Simulation summary

Q: What does DFT (r2SCAN) give for Sr3In4Ge2 (strontium indium germanide) in C2/m, #12?
A: The bulk modulus is 40 GPa.

Q: What does DFT (r2SCAN) give for PuF3 in P63/mmc?
A: The bulk modulus is 132 GPa.

Q: What does DFT (r2SCAN) give for Ca2Pt2Zn intermetallic in Immm, #71?
A: The bulk modulus is 87 GPa.

Task: estimate the DFT (r2SCAN) result for ZnTa2O6 in C2/m.
Answer: bulk modulus 130 GPa

Task: estimate the DFT (r2SCAN) result for Rh3Zn2Sn intermetallic in P-3m1, #164.
Answer: bulk modulus 191 GPa

Task: estimate the r²SCAN+rVV10 result for CsCr5Te8 (cesium chromium telluride) in C2/m, #12.
Answer: bulk modulus 41 GPa

Q: What does r²SCAN+U give for LiFeMoO4Cl in P2_1/m, #11?
A: The bulk modulus is 58 GPa.

Task: estimate the DFT (r2SCAN) result for Y3GaN2 in P63/mmc.
Answer: bulk modulus 113 GPa